Computed values

stillwellite-type LaBSiO5 [#144], neutral Cu interstitial defect, 24-atom cell; r²SCAN+D3(BJ); calculated widest gap near the Fermi level: 1.617 eV; calculated gap between filled and empty levels: 0.727 eV
Cd5ZnS2Te4 [#1], neutral S-site vacancy (next to 4 Cd), 24-atom cell; DD-RSH-CAM; calculated widest gap near the Fermi level: 1.879 eV; calculated gap between filled and empty levels: 1.879 eV
ScGe2TaO8 [#119], neutral Ge-site vacancy (site 1 of 2), 24-atom cell; hybrid DFT (HSE06); calculated widest gap near the Fermi level: 2.428 eV; calculated gap between filled and empty levels: 2.022 eV; net spin moment of the cell: 4 μB
Li2MgRuO4 [#10], neutral Li-on-Ru antisite defect, 32-atom cell; CAM-B3LYP; calculated widest gap near the Fermi level: 4.784 eV; calculated gap between filled and empty levels: 4.784 eV; net spin moment of the cell: 9 μB; largest spin moment on one atom: 1.897 μB
RbGaCr2O8 [#12]; hybrid DFT (HSE06); calculated widest gap near the Fermi level: 3.764 eV; calculated gap between filled and empty levels: 3.764 eV
Hf4ZrSSe9 [P3m1]; DFT-PBEsol; calculated widest gap near the Fermi level: 0.354 eV; calculated gap between filled and empty levels: 0.354 eV
BaAl2S2Se2 [#66], Se-site As, 25% As; hybrid DFT (HSE06); calculated widest gap near the Fermi level: 2.237 eV; calculated gap between filled and empty levels: 1.029 eV; net spin moment of the cell: 1 μB; largest spin moment on one atom: 0.422 μB
Ba3SrNb2O9 [#164], O-site H (6-fold site), 1 in 18; DFT (r2SCAN) (remark: doubtful: the moment doesn't fit the electron count, so bands are partly filled on this k-mesh); calculated widest gap near the Fermi level: 3.356 eV; calculated gap between filled and empty levels: 0.000 eV